Simulation summary

With PBEsol+D3(BJ), we obtain for K2MgSnTe4 in I-42m a mean electron mass of 0.38 m_e.
With r²SCAN+D3(BJ), we obtain for a two-dimensional crystal of ZrTeS4 in P2/m (4-layer stack) (remark: doubtful) a mean electron mass of 0.40 m_e.